* interstitial H in amorphous InGaZnO4 of low density (5.24 g/cm³), 168-atom sample no. 5, Fermi level at the conduction band minimum, against ½H2: hybrid DFT (HSE06) (remark: a learned potential made the glass; not checked against measurements) formation energy of the most favorable site in the +1 charge state -0.88 eV, formation energy at the energetically preferred site for net charge -1, taking only the hydride form for the -1 state 0.48 eV, minimum formation energy across sites in the -1 charge state (O–H configuration with two electrons trapped nearby) -0.07 eV
* H at an interstitial site in amorphous In-Zn oxide (In:Zn = 1:5 at. ratio), 150-atom supercell, sample 4, E$_{F}$ at the CBM, referenced to ½H$_{2}$: HSE06 (relaxed in HSE06) (remark: a learned potential made the glass; not checked against measurements; includes a lasting rearrangement of the glass) minimum formation energy across sites in the -1 charge state (O–H configuration with two electrons trapped nearby) 0.41 eV
* oxygen vacancy (V_O) in amorphous indium gallium oxide with In:Ga = 2:1, 180-atom supercell, sample 1, E$_{F}$ at the CBM, referenced to ½O$_{2}$: hybrid DFT (HSE06) (remark: a learned potential made the glass; not checked against measurements) formation energy of the most favorable site in the +2 charge state 1.58 eV, formation energy of the most favorable site in the 0 charge state 2.47 eV
* H at an interstitial site in amorphous Ga-Zn oxide (Ga:Zn = 2:1 at. ratio), 168-atom supercell, sample 3, E$_{F}$ at the CBM, referenced to ½H$_{2}$: HSE06 (relaxed in HSE06) (remark: a learned potential made the glass; not checked against measurements) formation energy of the most favorable site in the +1 charge state -0.48 eV, formation energy at the energetically preferred site for net charge -1, taking only the hydride form for the -1 state 0.25 eV
* H at an interstitial site in amorphous Ga-Zn oxide (Ga:Zn = 1:1 at. ratio), 162-atom supercell, sample 3, E$_{F}$ at the CBM, referenced to ½H$_{2}$: HISS (remark: a learned potential made the glass; not checked against measurements) formation energy of the most favorable site in the +1 charge state -0.22 eV, formation energy at the energetically preferred site for net charge -1, taking only the hydride form for the -1 state -0.84 eV
* H at an interstitial site in a-Ga$_{2}$O$_{3}$, 180-atom supercell, sample 4, E$_{F}$ at the CBM, referenced to ½H$_{2}$: HSE06 (relaxed in HSE06) (remark: a learned potential made the glass; not checked against measurements; includes a lasting rearrangement of the glass) minimum formation energy across sites in the -1 charge state (O–H configuration with two electrons trapped nearby) -0.25 eV
* oxygen vacancy (V_O) in amorphous indium zinc oxide with In:Zn = 5:1, 174-atom supercell, sample 5, E$_{F}$ at the CBM, referenced to ½O$_{2}$: DFT (r2SCAN) (remark: a learned potential made the glass; not checked against measurements; corrected for the glass's own relaxation) formation energy of the most favorable site in the +2 charge state 1.10 eV
* H_i defect in amorphous In-Ga-Zn oxide, cation ratio In:Ga:Zn = 4:1:1, 174-atom supercell, sample 7, E$_{F}$ at the CBM, referenced to ½H$_{2}$: DFT (r2SCAN) (remark: a learned potential made the glass; not checked against measurements) formation energy at the energetically preferred site for net charge -1, taking only the hydride form for the -1 state 0.93 eV